A recoiling N atom in BN (F-43m) (bonded to 4 B, 184-atom cell at 0 K, kicked about 3° off [111], 68° from pointing at a bonded neighbour, on a line that passes 0.2 Å from the B atom 4.7 Å ahead, one trajectory after a recoil of 32.6 eV) was studied in r2SCAN molecular dynamics, where its PKA displacement at t = 2.66 fs equals 0.55 Å, its PKA displacement at t = 3.74 fs equals 0.76 Å, its PKA displacement at t = 5.44 fs equals 1.06 Å, its PKA displacement at t = 8.01 fs equals 1.42 Å, its PKA displacement at t = 12.44 fs equals 1.78 Å and its PKA displacement at t = 18.43 fs equals 2.07 Å. A knocked-on sulfur atom in MoS2 (molybdenum sulfide) (2H stacking, PKA with 3 bonded Mo, 150-atom cell, 0 K, lattice from r2SCAN+rVV10, launched along [-1 0.24 0.76 0.03] (38° from a bonded neighbour), path 0.9 Å from the S atom 3.0 Å in front, one trajectory with 18.8 eV recoil energy) was studied in r2SCAN molecular dynamics, where its PKA displacement at t = 442.89 fs equals 5.55 Å. A knocked-on antimony atom in GaSb (gallium antimonide) (F-43m) (144-atom simulation box at 0 K, one trajectory at recoil energy 15.7 eV, 4 bonded Ga neighbours, knock-on along [0.17 -1 0.01] at 48° to the direction towards one of them, Ga atom 4.8 Å forward along the recoil axis and 1.8 Å off it) was studied in r2SCAN molecular dynamics, where its PKA displacement at t = 7.46 fs equals 0.37 Å, its PKA displacement at t = 12.1 fs equals 0.59 Å, its PKA displacement at t = 16.91 fs equals 0.82 Å, its PKA displacement at t = 24.56 fs equals 1.15 Å, its PKA displacement at t = 35.72 fs equals 1.59 Å and its PKA displacement at t = 50.94 fs equals 2.15 Å.